Simulation summary

Within DFT (r2SCAN), InAl3N4 (Pm) (+1% biaxial strain in the (010) plane) is found to have a strain energy per atom of 2.737 meV per atom and a mean in-plane stress (negative in compression) of 3.885 GPa.

Within DFT (r2SCAN), FeC2 (Immm) is found to have an average volume per atom of 8 Å³/atom.